Calculated properties

[DFT-r2SCAN] ScAg [Pm-3m], on the lattice of LaAg: DOS within ~0.2 eV of EF = 1.034 states/eV per atom